Calculated properties

MACE-MPA-0 (machine-learned potential) predicts that Mn4Fe4PdPtNi2 (space group Cm, No. 8) has an isotropic shear modulus μ (Hill approximation) of 68.93 GPa, a modulus of elasticity (Hill average) of 175.4 GPa, a highest Gamma-point phonon wavenumber of the calculated cell of 248.7 1/cm, a mixing energy relative to Mn2Fe2PtNi and Mn2Fe2PdNi in the Amm2 structure of -1.415 meV/atom, a νH of 0.272 and a longitudinal acoustic velocity (polycrystalline average) of 4.837 km/s. HSE03 predicts that a (100)-oriented surface of rubidium lithium zinc oxide RbLiZnO2 (space group C2/m, No. 12) (14.3 Å film) has a theoretical Eg (direct) of 2.593 eV. hybrid DFT (HSE06) gives Pb6Se5Te (010) (space group C2/m, No. 12) (19.6 Å film) an electron affinity (EA) of 3.97 eV. DFT (r2SCAN) predicts that Pt substituting for Ru in Ru2AlSi (space group P4/mmm) (1 in 16) has a length of lattice vector a of 2.938 angstrom, a lattice constant c of 5.917 angstrom, a mean dopant-site bond length (CN = 14) of 2.744 angstrom and a ΔV/V (per-atom volumes) of 0.460 %. SOGGA11 gives the nickel copper tin antimonide Ni8CuSn2Sb (space group Cm, No. 8) a D(E) averaged from about 0.4 eV below to about 0.4 eV above EF of 0.835 states/eV per atom. DFT (r2SCAN) gives the (010) surface of ScCoTiSi2 (space group C2/m) (7.7 Å film) a D(E) averaged from about 0.2 eV below to about 0.2 eV above EF of 0.884 states/eV per atom. DFT (PBEsol) gives Te substituting for At in Ca2AgO6At (space group R3) (1 in 4) a ΔE_sub of -2.65 eV. DFT (PBEsol) gives the (110) surface of CdGeN2 (space group I-42d) (3.5 Å film) a surface energy per unit area of 1.39 J m⁻². rev-vdW-DF2 predicts that a H_i⁰ center in rhodium gallium sulfide Rh5GaS8 (space group F222, No. 22) (28-atom cell) has a D(E) averaged from about 0.4 eV below to about 0.4 eV above EF of 0.436 states/eV per atom. hybrid DFT (HSE06) predicts that SrCaMgAsSb (100) (space group Cmc2_1, No. 36) (6.7 Å film) has a theoretical band gap of 0.71 eV. r²SCAN+D3(BJ) predicts that a Hg_Al center (site 2 of 2) in ordered Ga0.25Al0.75N (space group P-4m2, No. 115) (1 in 24) (remark: doubtful: it includes the strain energy of another functional's geometry) has a ΔE_sub of 7.55 eV. DFT (PBEsol) gives Bi substituting for Si in wadsleyite (Mg2SiO4) (space group Imma) (1 in 4) a total magnetization of the cell of 0.968 μB and a maximum local spin moment of 0.235 μB. DFT (r2SCAN) gives SnGe3Se3Te (010) (space group Cm, No. 8) (8.1 Å film) an electron affinity (EA) of 3.97 eV. DFT (PBEsol) predicts that the scandium zirconium oxide Sc2ZrO (space group P6_3/mmc, No. 194) has a D(E) averaged from about 0.2 eV below to about 0.2 eV above EF of 0.770 states/eV per atom. PET-MAD-S 1.6 (machine-learned potential) predicts that C3Sn3Si2 (space group Cm, No. 8) has a K0 of 121 GPa. vdW-DF-cx predicts that a Se_Ga⁰ center in yttrium gallium selenide YGaSe2 (space group R-3m, No. 166) (28-atom cell) has a total magnetization of the cell of 2.999 μB and a maximum local spin moment of 1.740 μB. hybrid DFT (HSE06) gives the (110) surface of Ti2TaBi (space group P4/mmm) (7.4 Å film) a vacuum work function of 4.26 eV. PET-OMat-S (machine-learned potential) predicts that a (100)-oriented surface of Zr-Ti-Ir compound ZrTi4Ir (space group C2/m, No. 12) (8.1 Å film) has a surface energy per unit area of 2.08 J m⁻². HSE12s predicts that a (100)-oriented surface of La-Ir-Sn compound LaIrSn3 (space group I4mm, No. 107) (4.8 Å film) has a D(E) averaged from about 0.2 eV below to about 0.2 eV above EF of 0.700 states/eV per atom. HSE06+D3 gives ordered HfS1.5Se0.5 (space group Pm, No. 6) a theoretical Eg (direct) of 1.714 eV and a reciprocal of the direction-averaged inverse hole effective mass of 0.341 mₑ. rev-vdW-DF2 predicts that ordered GeSe0.5Te0.5 (space group Pmc2_1, No. 26) has a reciprocal of the direction-averaged inverse hole effective mass of 0.323 mₑ. DFT (PBEsol) predicts that the Ba-Sr-Mg-In compound BaSr2Mg2In2 (space group R-3m, No. 166) has a theoretical band gap of 0.00 eV. DFT (PBEsol) predicts that a Hf_Zr center in barium scandium zirconium oxide Ba2ScZrO6 (space group Fm-3m, No. 225) (1 in 4) has a ΔE_sub of -0.24 eV. DFT (r2SCAN) gives Hg2ZnSTe2 (100) (space group I-4m2, No. 119) (6.5 Å film) a surface energy per unit area of 0.24 J m⁻². hybrid DFT (HSE06) gives Te (001) (space group Pm-3m, No. 221) (6.5 Å film) (remark: doubtful) a D(E) averaged from about 0.2 eV below to about 0.2 eV above EF of 0.673 states/eV per atom. DFT (PBEsol) gives Cu2PS4 (space group I-42m, No. 121) (remark: without LO-TO splitting) a maximum zone-center phonon frequency (no LO-TO splitting) of 505 1/cm. DFT-LDA predicts that a (11-20)-oriented surface of lithium strontium phosphide LiSrP (space group P-6m2, No. 187) (6.4 Å film) (remark: doubtful: it includes the strain energy of another functional's geometry) has a surface energy per unit area of 1.00 J m⁻². optPBE-vdW gives a (100)-oriented surface of Nb-Mo-Cr compound Nb6MoCr (space group I4/mmm, No. 139) (6.8 Å film) a vacuum work function of 4.69 eV. hybrid DFT (HSE06) gives a (11-20)-oriented surface of Co-Ag-Cu compound CoAgCu2 (space group R3m, No. 160) (3.9 Å film) a vacuum work function of 4.14 eV. hybrid DFT (HSE06) predicts that a (10-10)-oriented surface of Ca-Pd-In-Sn compound Ca3PdIn3Sn2 (space group P-62m, No. 189) (6.5 Å film) has a theoretical band gap of 0.00 eV. hybrid DFT (HSE06) predicts that a Mn_Sn center in ilmenite ZnSnO3 (1 in 8) (remark: doubtful: it includes the strain energy of another functional's geometry) has a ΔE_sub of 0.07 eV. DFT-LDA gives CoPS (100) (space group Pmn2_1, No. 31) (13.4 Å film) a vacuum work function of 5.10 eV.